compound & symmetry & system & method & remark & ΔE$_{sub}$ [eV] \\
\hline
Ni$_2$AgAl$_3$ & P3m1, trigonal & Co$_{\mathrm{Ni}}$ center (6-fold site), 1 out of 8 & r2SCAN & - & 0.54 \\
NbIr & P4/mmm, tetragonal & Pd$_{\mathrm{Nb}}$ center, 1 out of 16 & rMS-RPBEl & doubtful: it includes the strain energy of another functional's geometry & 0.48 \\